| compound | space group | case | method | remark | formation enthalpy [eV/atom] | observed |
|---|---|---|---|---|---|---|
| Cd6SSe3Te2 | C2/m | - | LDA | - | -0.39 | - |
| SnSi5 | P2/m | - | PET-OMAD-S (machine-learned potential) | - | 0.08 | - |
| GeMgSeTe | P4/mmm | - | PET-OMAD-S (machine-learned potential) | - | -0.59 | - |
| Ge2BiSbS5 | Cm | - | PET-OMat-S (machine-learned potential) | - | -0.23 | - |
| AuCuSn2 | P-3m1 | - | LAK | doubtful: it includes the strain energy of another functional's geometry | 0.07 | - |
| TaNb2P3 | Fdd2 | - | LAK | doubtful: it includes the strain energy of another functional's geometry | -0.98 | - |
| BiMnO3 | P4mm | - | PBE | doubtful: it includes the strain energy of another functional's geometry | -1.29 | - |
| LiCuH2 | R-3m | R-3m starting geometry | MACE-MPA-0 (machine-learned potential) | - | -0.16 | - |
| Pt3Zn3Ga2 | Pm | - | PET-OMat-S (machine-learned potential) | - | -0.45 | - |
| Y2ZrSiO7 | Cm | - | r2SCAN | - | -3.59 | - |
| HfWO5 | I4mm | - | PBEsol | - | -2.59 | - |
| AsSb3SeTe5 | Cm | - | LDA | - | -0.03 | - |
| ZrSSe | I212121 | - | PBE | - | -1.15 | - |
| PtNiAl3 | P3m1 | - | PBE | - | -0.80 | - |
| Hg2SSe | Cm | - | r²SCAN+D4 | doubtful: it includes the strain energy of another functional's geometry | -0.22 | - |
| orthorhombic CsPbBr3 | Pnma | - | PBEsol | - | -1.43 | - |
| CuAgTa2O6 | R32 | - | MACE-MPA-0 (machine-learned potential) | - | -2.13 | - |
| CuAu-I ordered InGaAs2 | P-4m2 | - | vdW-DF2 | - | -0.27 | - |
| Cd2SO | P4/mmm | - | r2SCAN | - | -0.79 | - |
| Pt3PdSi4 | Pm | - | PET-OMAD-S (machine-learned potential) | - | -0.71 | - |
| Ga5AlPSb5 | Cm | - | RPBE | - | -0.20 | - |
| AlB2N2As | Cm | - | rVV10 | - | -0.44 | - |
| MgS | F-43m | - | rVV10 | doubtful: it includes the strain energy of another functional's geometry | -1.60 | MgS (Fm-3m): formation enthalpy = -346 kJ/mol (298.15 K) |
| BiTaTe4 | P-6m2 | - | PET-OMat-S (machine-learned potential) | doubtful: it includes the strain energy of another functional's geometry | -0.07 | - |